{"compound": "VRhZn", "space_group": "P4/nmm", "system": "-3% biaxial strain in the (001) plane", "method": "PBEsol", "elastic strain energy [meV per atom]": 18.94, "mean in-plane stress (negative in compression) [GPa]": -7.541}
{"compound": "Li5AgSb2O8", "space_group": "P-4", "method": "PBEsol", "enthalpy of formation [eV/atom]": -1.51}
{"compound": "Y6TeO12", "space_group": "R-3", "method": "SevenNet-l3i5 (machine-learned potential)", "remark": "without LO-TO splitting", "highest Γ-point phonon frequency [cm-1]": 652}
{"compound": "SrAu2Zn2", "space_group": "Fmmm", "method": "r²SCAN", "length of lattice vector a [angstrom]": 6.014, "lattice parameter b [angstrom]": 6.044, "lattice parameter c [angstrom]": 11.73, "density [g/cm³]": 9.536, "mean nearest-neighbour distance [angstrom]": 2.761, "mean bond length at the Au site for 5-fold coordination [angstrom]": 2.660}
{"compound": "V2Se", "space_group": "P4/nmm", "method": "HSE06+D3(BJ)", "lowest ω_opt(Γ) (< 0 if imaginary) [cm-1]": -70.96}
{"compound": "Na2LiS3", "space_group": "Cm", "method": "r²SCAN", "average volume per atom [Å³ per atom]": 22.1}
{"compound": "Rb2TlNO4", "space_group": "Imm2", "method": "r2SCAN+D3(BJ)-ATM", "conduction-band effective mass [m_e]": 0.88}
{"compound": "AuCu", "space_group": "Pm-3m", "method": "MACE-MPA-0 (machine-learned potential)", "structural energy difference relative to the I41/amd form [meV per atom]": -11.55}
{"compound": "Pb2BiI", "space_group": "R-3m", "method": "r²SCAN", "stiffness matrix element C44 [GPa]": 21.72, "Poisson's ratio (Voigt–Reuss–Hill average)": 0.281, "aggregate compressional wave velocity VP [km/s]": 2.531, "vt (polycrystal) [km/s]": 1.398, "θD from the mean sound velocity [K]": 138.4}
{"compound": "HfTiN2O", "space_group": "I4mm", "method": "PBEsol", "calculated Eg [eV]": 0.97}
{"compound": "ScGaAl", "space_group": "Pmma", "method": "PBEsol", "average DOS within approximately ±0.2 eV of the Fermi level [states/eV per atom]": 0.384, "Voigt–Reuss–Hill shear modulus [GPa]": 65.00, "modulus of elasticity (Hill average) [GPa]": 157.1, "Poisson's ratio (Voigt–Reuss–Hill average)": 0.209, "aggregate compressional wave velocity VP [km/s]": 6.272, "vt (polycrystal) [km/s]": 3.805}
{"compound": "La2ScInO6", "space_group": "R-3", "method": "SevenNet-0+D3(BJ) (machine-learned potential)", "average volume per atom [Å³ per atom]": 13.7}
{"compound": "ZrRh2", "space_group": "P63/mmc", "system": "on the lattice of NbRh2", "method": "r2SCAN+rVV10", "average DOS within approximately ±0.2 eV of the Fermi level [states/eV per atom]": 0.470}
{"compound": "Ti6WMoC4", "space_group": "R3m", "method": "HSE03+SOC", "average volume per atom [Å³ per atom]": 12.7}
{"compound": "TaNi6Sn", "space_group": "P4/mmm", "system": "+2% (110) biaxial strain", "method": "PBEsol", "lowest ω_opt(Γ) (< 0 if imaginary) [cm-1]": 106.8}
{"compound": "Mg2PtAuGa", "space_group": "C2/c", "method": "rev-vdW-DF2", "calculated Eg [eV]": 0.00}